| compound | space group | system | method | remark | result |
|---|---|---|---|---|---|
| orthorhombic titanium rhodium silicide (Ti2Rh5Si) | Pbam | Ta at the Ti position, dopant: Ta, 12.5% | DFT-r2SCAN | - | DOS within ~0.4 eV of EF 0.361 states/eV per atom |
| C14 Laves phase Cr2Ti | - | Pt at the Cr position (6-fold site), 1 of 24 replaced | BEEF-vdW | doubtful: it includes the strain energy of another functional's geometry | energy of substitution -1.08 eV |
| tetragonal calcium titanium iridium germanide (CaTiIr2Ge) | I-4m2 | neutral Ti vacancy defect, 25-atom supercell, referenced to the pure elements | MS0 | doubtful: it includes the strain energy of another functional's geometry | defect formation energy 3.14 eV |
| K2NaSbCl6 | R3 | neutral Cl interstitial, 30-atom cell, from the pure elements | DFT-HSE06 | - | defect formation energy 0.58 eV |
| monoclinic barium yttrium oxide (Ba2Y2O5) | C2/m | (010)-oriented surface, film thickness 4.3 Å | DFT-HSE06 | - | calculated minimum direct band gap 3.688 eV |
| YPd5Al2 | I4/mmm | (100) surface, 10.2 Å film | DFT-r2SCAN | - | DOS within ~0.2 eV of EF 0.393 states/eV per atom |
| vanadium thallium fluoride (VTlF2) | - | film, in (11-20) orientation,, ~10 Å thick, indexed on the ordered crystal's axes | PBEsol+DMFT | - | maximum long-time d-shell magnetic moment in the paramagnetic phase 2.986 μB; instantaneous d-shell moment (maximum over sites) 3.015 μB |
| monoclinic Mo3S3SeTe2 | Cm | two-dimensional (2D) nanosheet, 2-layer stack | r2SCAN+rVV10 | - | hole effective mass (harmonic mean over directions) 2.474 m_0 |
| hexagonal yttrium silicide (YSi2) | P6/mmm | Ir at the Si position, dopant: Ir, 2.08% | DFT-r2SCAN | - | lattice parameter a 4.064 angstrom; cell parameter along the c axis 4.006 angstrom; average distance from the dopant site to its 3 nearest neighbors 2.298 angstrom; relative change in mean atomic volume -0.223 % |
| tetragonal scandium iron aluminum germanide (Sc2FeAl4Ge2) | I4/mmm | - | DFT-r2SCAN | - | lattice parameter a 4.020 angstrom; cell parameter along the c axis 18.87 angstrom; calculated density 4.345 g/cm³; average nearest-neighbor distance 2.561 angstrom; minimum interatomic distance 2.383 angstrom |
| orthorhombic intermetallic Hf6CoPd2 | Amm2 | (010)-oriented surface, film thickness 20.6 Å | DFT-r2SCAN | - | DOS within ~0.2 eV of EF 0.932 states/eV per atom |
| A15 Cr3Si | - | Ag at the Cr position, 1 of 24 replaced | MACE-MPA-0 (machine-learned potential) | - | energy of substitution 3.04 eV |
| Cu2NiSnO4 | P2/m | Zn substituting for Cu (site 1 of 2), 1 in 8 | PBEsol+DMFT | - | maximum long-time d-shell magnetic moment in the paramagnetic phase 1.894 μB; instantaneous d-shell moment (maximum over sites) 1.925 μB |
| trigonal lithium ruthenium bromide (Li2RuBr6) | P-31m | two-dimensional (2D) nanosheet, 2-layer stack | HSE06+D3(BJ) | - | ionization energy 7.35 eV |
| hexagonal zirconium germanide (Zr2Ge) | P-62m | (10-10)-oriented surface, film thickness 12.8 Å | DFT (LDA) | - | DOS within ~0.2 eV of EF 0.949 states/eV per atom |
| hexagonal intermetallic Ba3Al5 | P6_3/mmc | - | MS-B86bl | - | DOS within ~0.4 eV of EF 0.433 states/eV per atom |